Computed values

The chlorine interstitial (Clᵢ) in m-zirconium(IV) oxide was studied in r²SCAN with HSE06 band edges (remark: further charges may be stable), where its emission width at 300 K (electron capture at charge 0) equals 0.72 eV.